Calculated properties

Formula & Case & Method & Remark & Shortest Mn-Si contact [Å] & Shortest Mn-Ni contact [Å] & Bader charge on the manganese solute [e] & Extra boundary-normal displacement of the grains compared with the clean boundary (positive = expansion) [Å] & Magnetic moment of the Mn solute [μB] \\
\hline
Mn on the Ni site at the (101) twin boundary in MnP-type NiSi & 0.99 solute atoms/nm² & r2SCAN & a lower structure may exist; the solute's site lies off the boundary plane & 2.39 & 2.56 & 0.66 & 0.09 & 3.43 \\